CHGNet 0.3.0 (machine-learned potential) gives a (101̄0)-oriented ScMoO₂ surface [#166] (3.5 Å thick) a surface energy of 0.98 J/m2.
MS-B86bl gives a (0 1 0)-oriented TiCoAs surface [#62] (7.3 Å thick) (remark: doubtful: it includes the strain energy of another functional's geometry) a surface energy of 2.23 J/m2.
r²SCAN+D3(BJ)+SOC gives a (1 0 0)-oriented AgAl surface [#12] (12.2 Å thick) (remark: doubtful: it includes the strain energy of another functional's geometry) a surface energy of 1.49 J/m2.
PBEsol gives the (001) surface of TaPt2 [I4/mmm] (16.8 Å film) a surface energy of 2.55 J/m2.
r2SCAN gives a (1 1 0)-oriented Ga₂SnTe surface [#122] (13.1 Å thick) a surface energy of 0.50 J/m2.
r2SCAN gives a (0 1 0)-oriented VCr₂ surface [#63] (6.1 Å thick) a surface energy of 3.33 J/m2.
TM predicts that a (1 0 0)-oriented Sr₂ZnNAs surface [#11] (6.5 Å thick) (remark: doubtful: it includes the strain energy of another functional's geometry) has a surface energy of 0.68 J/m2.
PBEsol gives the (100) surface of HfTiB4 [I-4m2] (9.5 Å film) a surface energy of 3.97 J/m2.
PBEsol gives the (100) surface of SrLaGe4 [I-4m2] (4.5 Å film) a surface energy of 0.86 J/m2.
MACE-MPA-0 (machine-learned potential) predicts that a (1 1 0)-oriented VWCr₂ surface [#225] (8.3 Å thick) has a surface energy of 2.95 J/m2.
SevenNet-0 (machine-learned potential) predicts that a (0 1 0)-oriented Na₂TiNi₂S₄ surface [#12] (3.5 Å thick) has a surface energy of 0.30 J/m2.
r²SCAN+rVV10 gives a (1 1 0)-oriented Zr₄VN₄ surface [#87] (9.8 Å thick) (remark: doubtful: it includes the strain energy of another functional's geometry) a surface energy of 3.02 J/m2.
r²SCAN+SOC gives the (010) surface of MgPdGa [Pnma] (6.3 Å film) (remark: doubtful: it includes the strain energy of another functional's geometry) a surface energy of 1.17 J/m2.
WC gives a (0 1 0)-oriented ordered Cd₀.₅Zn₀.₅O surface [#36] (12.6 Å thick) (remark: doubtful: it includes the strain energy of another functional's geometry) a surface energy of 1.34 J/m2.
PBEsol predicts that the (001) surface of CuAl6 [I4/mmm] (13.4 Å film) (remark: doubtful: the k-mesh, or the interpolation on it, may be too coarse) has a surface energy of 1.24 J/m2.
WC gives a (101̄0)-oriented ScAu₅ surface [#189] (13.0 Å thick) (remark: doubtful: it includes the strain energy of another functional's geometry) a surface energy of 1.50 J/m2.
SevenNet-0 (machine-learned potential) gives the (100) surface of Cs2IrFCl5 [I4mm] (3.6 Å film) a surface energy of 0.12 J/m2.
rev-vdW-DF2 predicts that a (1 1 0)-oriented Sr₃In₂As₄ surface [#12] (12.1 Å thick) (remark: doubtful: it includes the strain energy of another functional's geometry) has a surface energy of 0.66 J/m2.
r²SCAN+SOC gives a (1 0 0)-oriented AgCu₅ surface [#65] (10.9 Å thick) a surface energy of 1.50 J/m2.
PBEsol gives a (0 1 0)-oriented In₂AlSb₃ surface [#44] (13.5 Å thick) a surface energy of 0.45 J/m2.
PBEsol predicts that a (1 0 0)-oriented δ-TaNO surface (7.8 Å thick) has a surface energy of 0.99 J/m2.
HSE06 gives a (0 1 0)-oriented Cs₂SrPb₂Se₄ surface [#12] (8.6 Å thick) a surface energy of 0.31 J/m2.
r2SCAN predicts that a (101̄0)-oriented Pd₄Cu₃Ga₂ surface [#164] (3.6 Å thick) has a surface energy of 1.61 J/m2.
optPBE-vdW predicts that a (1 0 0)-oriented Ir₄Co₅ surface [#139] (7.7 Å thick) (remark: doubtful: it includes the strain energy of another functional's geometry) has a surface energy of 2.83 J/m2.